unsupported (011) nanosheet comprising 8 cationic layers of orthorhombic Pca21-HfO2, polarization axis c, -1.5% applied biaxial strain, 1 OH⁻ bound to the positively poled surface and as many H⁺ to the negatively poled one per 36 Å² cell; r2SCAN+rVV10 (remark: not checked against measurements); in-plane normal stress of the equally strained bulk along the 5.15 Å lattice vector (positive in tension): -7.04 GPa; in-plane stress perpendicular to the 5.15 Å cell edge in the bulk crystal at the same strain (tensile positive): -5.90 GPa; in-plane shear stress along the 5.15 Å cell axis (absolute value, bulk reference at the same strain): 0.01 GPa; surface stress σ_s parallel to the 5.15 Å side of the cell (+ tensile, − compressive): -0.07 N/m; surface stress perpendicular to the 5.15 Å cell edge (tensile positive): 4.49 N/m; magnitude of the shear component of the surface stress along the 5.15 Å axis: 0.10 N/m